Simulation summary

Calculations on a neutral Br vacancy (site 4 of 4) in ferroelectric alpha-K2ZnBr4 (space group P21) (28-atom cell) with DD-RSH-CAM (remark: doubtful) yield a computed widest gap near the Fermi level of 3.051 eV.
With PET-MAD-S 1.6 (machine-learned potential), we obtain for Ta₄Mo₅ (space group No. 139) a bulk modulus of 171 GPa.
Calculations on the (0001) surface of ZrTi6Ge4 (space group R-3m) (7.0 Å film) with r²SCAN+SOC yield a density of states within about 0.2 eV of the Fermi level of 1.248 states/eV per atom.
Calculations on a (100)-oriented surface of TaCo₄Al₃ (space group No. 139) (8.2 Å thick film) with HSE06 (remark: doubtful: it includes the strain energy of another functional's geometry) yield a surface energy of 2.1 J/m2.
Calculations on Ag incorporated on the Mg sublattice (site 1 of 4) in Mg₉In₂Sn (space group No. 123) (1 of 36 replaced) with r2SCAN yield a substitution energy of 0.1 eV.
Calculations on a (100)-oriented surface of BaSrZnP₂ (space group No. 36) (8.5 Å thick film) with HSE06 yield an electron affinity of 2.2 eV.
With HSE06, we obtain for P incorporated on the O sublattice (site 1 of 3) in Sr₂ZnO₃ (space group No. 62) (1 of 24 replaced) (remark: doubtful: it includes the strain energy of another functional's geometry) a substitution energy of 4.9 eV.
With N12, we obtain for Cd4Zn6TeS3Se6 (space group Pm) an energy of mixing from Cd2Zn3S2Se3 and Cd2Zn3Te2Se3 in the R3m structure of -6.634 meV/atom.